Crystal & Space group & Case & Method & Remark & DOS within ~0.4 eV of EF [states/eV per atom] \\
\hline
Nb2CN & R-3m & Ti replacing Nb, 7.14% Ti doping & AM05 & - & 0.332 \\
Nb3V2CN4 & Amm2 & B substituting for N (site 2 of 4), 25% B & LDA & - & 0.557 \\
B20 NiSi & P213 & Ge substituting for Si, 12.5% Ge & PBE & - & 0.372 \\
D022 NbAl3 & I4/mmm & Zn substituting for Al (site 2 of 2), 1 in 27 & r2SCAN & doubtful & 0.177 \\